DFT results

r2SCAN+rVV10 predicts that orthorhombic lanthanum yttrium telluride LaY<sub>3</sub>Te<sub>4</sub> (space group Cmmm) has a L* value of 58, an a* value of 17, a b* of 34 and a C*<sub>ab</sub> of 38. r2SCAN predicts that tetragonal strontium gold aluminum antimonide Sr<sub>2</sub>Au<sub>3</sub>Al<sub>4</sub>Sb (space group P-4m2) has a L* value of 76, an a* value of -3, a b* of -1 and a C*<sub>ab</sub> of 4. r2SCAN predicts that TiNb3Ga2N2 (space group P3m1) has a L* value of 79, an a* value of 1, a b* of -4 and a C*<sub>ab</sub> of 4. r2SCAN gives ScTiPd2 (space group Fm-3m) a L* value of 71, an a* value of 23, a b* of 21 and a C*<sub>ab</sub> of 32. r2SCAN predicts that Cu2Au2Zn (space group C2/m) has a L* value of 86, an a* value of 6, a b* of 19 and a C*<sub>ab</sub> of 20. r2SCAN gives orthorhombic Nb<sub>2</sub>Ru<sub>3</sub>Pd<sub>3</sub> intermetallic (space group Pmmm) a L* value of 84, an a* value of 0.00, a b* of -1 and a C*<sub>ab</sub> of 1. r2SCAN predicts that tetragonal Ti<sub>2</sub>ZnIn intermetallic (space group I4/mmm) has a L* value of 76, an a* value of -1, a b* of 1 and a C*<sub>ab</sub> of 1. r2SCAN+rVV10 gives rhombohedral strontium sulfide Sr<sub>4</sub>S<sub>3</sub> (space group R-3m) a L* value of 43, an a* value of -15, a b* of 9 and a C*<sub>ab</sub> of 17.